Computed values

Al4Au5 (Immm, no. 71) was studied in r2SCAN, where its ΔE_f equals -0.30 eV atom⁻¹. Within r2SCAN, Rh4ZrHf3 (R-3m, no. 166) is found to have a N_5d(E_F) of Hf in states/(eV·Hf atom) of 0.61, a N_4d(E_F) of Zr in states/(eV·Zr atom) of 1.06 and a N_4d(E_F) of Rh in states/(eV·Rh atom) of 0.57. Nd2Xe5F46As6 (C2/m, no. 12) was studied in r2SCAN+rVV10, where its per-atom electron population of the occupied Nd(5d) states equals 0.9, its neodymium 5d band centre (filled states only, valence band top at zero) equals -4.11 eV, its per-atom electron population of the occupied As(4s) states equals 0.6, its arsenic 4s band centre (filled states only, valence band top at zero) equals -9.41 eV, its per-atom electron population of the occupied As(4p) states equals 0.9 and its arsenic 4p band centre (filled states only, valence band top at zero) equals -5.65 eV. Within r2SCAN, BaC4O4 (barium squarate) (I4/mcm, no. 140) is found to have a V_zz(O) of -13.1 ×10²¹ V/m², a η of the EFG at O of 0.60, an abs(C_Q) for O of 8.14 MHz and an O NQR frequency ν_NQR (highest line) of 2.30 MHz. Ag2BaSe2 (Pnma, no. 62) was studied in r2SCAN+rVV10, where its VB1–VB2 splitting equals 0.13 eV. RbAsBrF3 (P-1, no. 2) was studied in r2SCAN, where its VB1–VB2 splitting equals 0.08 eV. Zn2Au6Ni (C2/m, no. 12) was studied in r2SCAN, where its DOS(E_F) (with SOC) equals 0.31 per eV per atom. InY2La5 (Fmm2, no. 42) was studied in r2SCAN, where its elastic stiffness constant C44 equals 17.5 GPa, its elastic stiffness constant C55 equals 18.4 GPa and its elastic stiffness constant C66 equals 18.9 GPa.